Computed values

- NiAl (110), bare, MoOCl4 adsorbed, slab cell with a surface area of 0.92 nm²: r2SCAN+rVV10 shortest distance from the molecule's O to the surface's Al 1.83 Å, shortest distance from the molecule's Cl to the surface's Al 2.25 Å, shortest distance from the molecule's Mo to the surface's Ni 2.59 Å, largest relative Mo–Cl bond length change (elongation) in the adsorbed molecule 18 %, Bader net charge of the adsorbate -2.04 e